crystal	system	functional	QTAIM charge of the reacting S atom at the transition state [e]	QTAIM charge of the reacting H atom at the transition state [e]
bare Cu(111)	reaction MeSH → SMe* + H* (by S-H scission; MeSH = methanethiol), 0.88 nm² cell	r2SCAN+rVV10	-0.24	-0.03